r2SCAN+rVV10 predicts that adsorbed RuO4 on clean TiN(100) (intact molecule, surface coverage 0.86 nm^-2) (remark: partly dissociated, with a bond stretched by over 18%) has a shortest bond from adsorbate Ru to surface N of 1.98 Å, a shortest bond from adsorbate O to surface Ti of 1.73 Å and a largest change in Ru-O bond length on adsorption of 0.368 Å.